Computed values

PBEsol gives monoclinic Fe₄CoPtNi₄ (Pm) (+3% biaxial strain in the (001) plane) a calculated Eg of 0.00 eV. LDA gives trigonal LaYSe₃ (P3m1) (on the lattice of LaYS3) a calculated Eg of 1.18 eV. HSE06 gives trigonal CaH₁₂O₆I₂ (P321) (on the lattice of CaH12O6Br2) a calculated Eg of 5.04 eV. HSE06@PBE gives trigonal Ba₃SrNb₂O₉ (P3̄m1) a calculated Eg of 4.81 eV. PW91 gives tetragonal Fe₂PtPd (I4/mmm) a calculated Eg of 0.00 eV. GFN1-xTB (tight binding) predicts that orthorhombic ordered Zr₀.₂₅Ti₀.₇₅O₂ (C222) (+3.6% shear strain between [100] and [010]) (remark: doubtful: the cells may differ in a second way, such as a distortion that only some of them made, so their differences needn't come from the stated change) has a calculated Eg of 1.92 eV. WC gives hexagonal Mg₂PtPb (P6₃/mmc) a calculated Eg of 0.00 eV. PBE predicts that trigonal Ge₆Si₅C (P3m1) (at 20 GPa) has a calculated Eg of 0.00 eV.